Calculated properties

rev-vdW-DF2 gives Sb3Al2GaP2As4 (space group Cm) an energy of mixing from Sb3Ga3P2As4 and Sb3Al3P2As4 in the Cm structure of 2.766 meV/atom.